Computed values

ZrCo3Al2 in P4/mmm was studied in LDA, where its formation energy equals -0.5 eV per atom. Bi4SnS4 in C2/m was studied in PET-OMat-S (machine-learned potential), where its formation energy equals -0.2 eV per atom. RuNiCoGa in F-43m was studied in PBEsol, where its formation energy equals 0.0 eV per atom. Within AM05, YAuZn in Pnma (remark: doubtful: it includes the strain energy of another functional's geometry) is found to have a formation energy of -0.7 eV per atom.